DFT results

- θ-Al2O3, (100) face, 11.6 Å thick: PBE EA 2.61 eV; vs observed: Al2O3 (phase not stated): electron affinity 1.92 eV
- Sb2 Se5 Sn2 (space group Cm, No. 8), (010) face, 5.9 Å thick: LDA EA 3.97 eV
- Hf2 S1 Se3 (space group Pm, No. 6), two-dimensional structure, layer count 2: LDA EA 5.35 eV
- As2 Br2 Hf1 Ti1 (space group Pm, No. 6), two-dimensional structure, 1 monolayer: PBE+D3(BJ) (remark: doubtful) EA 3.78 eV
- Hg2 S1 Te1 (space group R3m, No. 160), (11-20) face, 4.4 Å thick: PBEsol EA 3.97 eV
- O4 V1 Y1 (space group I41/amd, No. 141), (100) face, 7.1 Å thick: PBEsol EA 4.25 eV
- Cs2 Rb2 S3 Se3 (space group Cm, No. 8), (010) face, 11.9 Å thick: LDA EA 3.57 eV
- ilmenite CdSnO3 (space group R-3, No. 148), (11-20) face, 8.2 Å thick: PBEsol EA 5.68 eV